Simulation summary

## AlGaNAs (No. 156), at 3 GPa
LDA+SOC results
atomic volume: 16 Å³ per atom

## BeMg3H4F4 (No. 5)
PET-MAD-S 1.6 (machine-learned potential) results
max. Γ phonon freq. (computed cell): 1844 cm-1

## ZnBe3Se4 (No. 38)
PET-OMat-S (machine-learned potential) results
atomic volume: 19 Å³ per atom

## Mn2La2O3S2 (No. 139)
TASK results
net magnetization: 0.0 μB per atom

## MgAs2 (I4122)
PET-OMAD-S (machine-learned potential) results
atomic volume: 24 Å³ per atom

## BiIn2WO8 (No. 65)
r2SCAN results
atomic volume: 13 Å³ per atom

## PbGe (No. 186)
TM results
remark: doubtful: the cell isn't fully relaxed
density of states within about 0.2 eV of the Fermi energy: 0.130 states/eV per atom

## ZrSnICl5 (No. 1)
PBEsol results
E_f: -1.5 eV/atom

## MnIrZrMg (No. 216)
HISS results
second-order elastic constant C44: 99.00 GPa
largest local magnetic moment (spin contribution): 4.448 μ_B
Voigt-Reuss-Hill Poisson ratio ν_VRH: 0.292

## B27 titanium monosilicide, -0.5% biaxial strain in the (001) plane
PBEsol results
remark: without LO-TO splitting
highest Γ-point phonon frequency: 472 cm-1

## Sn3TiS5Se3 (No. 160), on the lattice of ZrSn3S5Se3
HSE06 results
calculated min. direct gap: 0.921 eV

## Ba2LaRuO6 (P-1)
HSE06 results
remark: not the ground state
net magnetization: 0.3 μB per atom